Calculated properties

We ran DFT-LDA on the (100) surface plane of α-ThSi2-type lanthanum disilicide [I41/amd, No. 141] (film thickness 6.5 Å) (remark: doubtful) and found that its N(E) within ~0.2 eV of E_F is 0.653 states/eV per atom.
When the (100) surface of SrLaBi [I4/mmm] (7.3 Å film) is calculated with DFT (PBE), the N(E) within ~0.2 eV of E_F is 1.170 states/eV per atom.